Simulation summary

Sc2RuB6 (space group Pbam, #55) by DFT (r2SCAN) → ρλ product along the least favorable axis 104 ×10⁻¹⁶ Ω m²
Ta3Nb6W (space group P2_1/m, #11) by DFT (r2SCAN) → ρλ product along the least favorable axis 8.00 ×10⁻¹⁶ Ω m²
PtCu4Au3 (space group I4/mmm, #139) by DFT (r2SCAN) → ρλ product along the least favorable axis 10.9 ×10⁻¹⁶ Ω m²
Zr7As4 (space group C2/m, #12) by DFT (r2SCAN) → ρλ product along the least favorable axis 47.5 ×10⁻¹⁶ Ω m²